[optB86b-vdW] PdNi3Ge4 (Pm, #6), -2.4% equibiaxial strain in (010), other strain components zero: density of states within about 0.2 eV of the Fermi energy = 0.268 states/eV per atom
[DFT-PBEsol] Li2AuSn (F-43m, #216): density of states within about 0.2 eV of the Fermi energy = 0.250 states/eV per atom, average Fermi velocity = 10.62 10⁵ m/s
[PET-OMat-S (machine-learned potential)] A15 trichromium silicide: ΔH_f = -0.3 eV per atom [measured: formation enthalpy -30 kcal/mol, or -0.325 eV/atom (298 K)]
[DFT-PBE] CdZn3S2Se2 (P3m1, #156): incompressibility = 57 GPa
[PET-OMat-S+D3(BJ) (machine-learned potential)] ScSbSe3 (Pnma) (remark: without LO-TO splitting): ω_max(Γ) = 254 cm-1
[DFT-PBEsol] BeZnS2 (P3m1): mean atomic volume = 17 Å³ per atom
[DFT-r2SCAN] ScCuCr2S4 (P4/mmm, #123), 2.5 GPa: net magnetic moment μ = 0.0 μB/atom
[MACE-MPA-0 (machine-learned potential)] MnCoSn2 (P6/mmm, #191): G_VRH = 65.84 GPa, Young's modulus (Voigt–Reuss–Hill average) = 161.7 GPa, c11 = 183.0 GPa, c12 = 65.29 GPa, c13 = 40.02 GPa, c33 = 235.7 GPa
[PET-OMat-S+D3(BJ) (machine-learned potential)] ZrSn2S4Se2 (P3m1): frequency of the lowest Γ-point optical mode (negative values denote imaginary frequencies) = 24.09 cm-1
[r2SCANh] In2GaAsSb2 (Pmn2_1, #31), +2.4% uniaxial deformation along [100]: calculated lowest direct band-gap energy E_dir = 0.531 eV
[PET-OMat-S+D3(BJ) (machine-learned potential)] ScInN2 (R3m): incompressibility = 133 GPa
[r2SCAN+rVV10] MoReTe4 (C2/m, #12) (remark: doubtful: it includes the strain energy of another functional's geometry): ΔH_f = -0.1 eV per atom
[SevenNet-l3i5 (machine-learned potential)] Y6AlN7 (C2/m, #12): mean atomic volume = 14 Å³ per atom
[rev-vdW-DF2] B2NP (P-6m2, #187): mean atomic volume = 12 Å³ per atom
[PET-OMat-S+D3(BJ) (machine-learned potential)] barium tetrafluorostannate (P4/nmm, #129), +3% uniaxial deformation along [110]: energy relative to the unstrained structure = 1.796 meV atom⁻¹, uniaxial tensile stress (negative in compression) = 1.118 GPa
[revPBE] GeTi3O8 (Pmmm, #47), constrained to the HfTi3O8 lattice: electron effective mass = 0.49 m_e